Computed values

With HSE06, we obtain for Se on the N site of a two-Si-coordinated N dangling bond near the interface of Si$_{3}$N$_{4}$ on the polar surfaces of GaN (amorphous Si$_{3}$N$_{4}$ on GaN(0001) (Ga face), interface no. 1, 5.4 Å from the interface into the Si$_{3}$N$_{4}$) (remark: one site in one model; not checked against measurements) a passivation reaction energy (negative if exothermic) exchanging atoms with trigonal Se and N2 molecules (Fermi level at mid-gap of GaN) of 0.39 eV. With r2SCAN, we obtain for Se substituted for the threefold-coordinated N of a dangling bond backed by three Ga, near the Al$_{2}$SiO$_{5}$/GaN(0001) interface (depth 1.2 Å in the GaN, N-polar (000-1) face against Al$_{2}$SiO$_{5}$, interface 2) (remark: one site in one model; includes a wider rearrangement of the stack; not checked against measurements) a passivation reaction energy (negative if exothermic) exchanging atoms with trigonal Se and N2 molecules (Fermi level at mid-gap of GaN) of -1.00 eV.